Simulation summary

Cu16InAl15Se24S8 (P1, No. 1) | HSEsol | enthalpy of formation -0.84 eV atom⁻¹
NaP5 (Pnma, No. 62) | r2SCAN+rVV10 | enthalpy of formation -0.24 eV atom⁻¹
Cs2MnBr5 (P4/mmm) | r2SCAN+rVV10 | enthalpy of formation -1.55 eV atom⁻¹
LuNiGa4 (Cmcm, No. 63) | r²SCAN | enthalpy of formation -0.52 eV atom⁻¹
Pr2O2Te (I4/mmm) | r²SCAN | enthalpy of formation -3.13 eV atom⁻¹
LaIr2Ga3 (P6/mmm) | r²SCAN | enthalpy of formation -0.63 eV atom⁻¹
Co4GaGe3 (R3, No. 146) | GGA-PBEsol | enthalpy of formation -0.30 eV atom⁻¹
KAg7Rh8S16 (Cm, No. 8) | r²SCAN | enthalpy of formation -0.51 eV atom⁻¹
Sc3Ru3BP2 (P-62m) | r²SCAN | enthalpy of formation -1.15 eV atom⁻¹
BaPd5As3 (Cmcm, No. 63) | r²SCAN | enthalpy of formation -0.68 eV atom⁻¹
AgZn2BO4 (I-42m, No. 121) | r2SCAN+rVV10 | enthalpy of formation -1.67 eV atom⁻¹
MgSbF5 (Cmcm) | r2SCAN+rVV10 | enthalpy of formation -2.98 eV atom⁻¹